Bi5Cu4S10 (C2/m) was studied in r2SCAN, with independent particles, where its Im(ñ) of the film at 365 nm equals 2.17 and its film refractive index at 365 nm equals 3.26. Within r2SCAN with the gap of HSE06, with independent particles, chalcopyrite LiGaTe2 (I-42d) is found to have an Im(ñ) of the film at 365 nm of 1.00 and a film refractive index at 365 nm of 3.41. Within r2SCAN+U with the gap of HSE06, with independent particles, Mn3 O6 Te1 (R-3, no. 148) is found to have an Im(ñ) of the film at 365 nm of 0.05 and a film refractive index at 365 nm of 2.10. Mn1 Ti3 (Immm, no. 71) was studied in r2SCAN, with independent particles, where its Im(ñ) of the film at 365 nm equals 3.43 and its film refractive index at 365 nm equals 2.93.